Computed values

Formula  Symmetry  System  Theory  Remark  E_f [eV/atom]  experiment
ZnGeP₂  R3m, #160  -  DFT (PBEsol)  -  -0.13  ZnGeP2 (I-42d): formation enthalpy -96.7 kJ/mol
AgCuAl₂Se₂Te₂  C2, #5  -  PET-OMat-S+D3(BJ) (machine-learned potential)  -  -0.39  -
Ca₂MgBeSb₂H₂  P3m1, #156  superlattice with a 3 + 3 repeat  hybrid DFT (HSE06)  -  -0.59  -
TaNbCrMoC2  P3m1  2 + 2 superlattice  DFT (PBEsol)  -  -0.34  -
LaCoInGaBi  Pmm2, #25  superlattice with a 2 + 2 repeat  PET-OMat-S (machine-learned potential)  -  -0.39  -
WB₄  Immm, #71  -  PET-OMat-S (machine-learned potential)  -  -0.08  -
Pt₂Co₃Cu₃  R3̄m, #166  superlattice with a 2 + 2 repeat  DFT (r2SCAN)  doubtful: it includes the strain energy of another functional's geometry  -0.09  -
Sn₄SPoTe₂  Fmm2, #42  -  DFT (PBEsol)  -  -0.26  -
Zr8Cu2AsP  P4/m  2 + 2 superlattice  MS-B86bl  doubtful: it includes the strain energy of another functional's geometry  -0.57  -
LaCePt₈  P4/mmm, #123  superlattice with a 1 + 1 repeat  optPBE-vdW  -  -0.60  -
MoPt₂  Immm, #71  -  OFR2  doubtful: it includes the strain energy of another functional's geometry  -0.39  -
Mg₂YGe₂  I4/mmm, #139  -  DFT (r2SCAN)  -  -0.51  -
BaAu₃Ga  I4mm, #107  -  DFT (r2SCAN)  -  -0.63  -
Ba2MoWO8  P2/c  2 + 2 superlattice  DFT-LDA  doubtful: it includes the strain energy of another functional's geometry  -2.94  -
MgPbBi₂  P4/mmm, #123  -  MS-B86bl  doubtful: it includes the strain energy of another functional's geometry  -0.05  -
V2RuPt  Pmmm  4 + 4 superlattice  SevenNet-l3i5 (machine-learned potential)  -  -0.35  -